Computed values

formula & system & functional & remark & result \\
\hline
otherwise H-covered Si(001)-2×1 & reaction SnH2* → Sn* + H2(g) (elimination from an adsorbed fragment; the group's H leaves with one of its own H atoms) bridging neighbouring atoms of two dimers in one row (Si and Si), 2.36 nm² cell & HSE06-D3(BJ)//r2SCAN+rVV10 with a ωB97M-V cluster correction & not checked against measurements & reaction barrier 1.84 eV; E_a,rev (from adsorbed products) 1.30 eV \\
amorphous SiO2 surface bearing 4.1 OH groups per nm² & reaction O-H* + SiCl4 → O-SiCl3* + HCl, supercell area of 1.45 nm² & HSE06-D3(BJ)//r2SCAN+rVV10 & r2SCAN+rVV10 missed its lab check on barriers; one patch of a glass that a learned potential made; the adsorbed and transition states count from slightly different forms of the surface; the slab has a lower form & surface reaction barrier starting from the adsorbed state 1.26 eV \\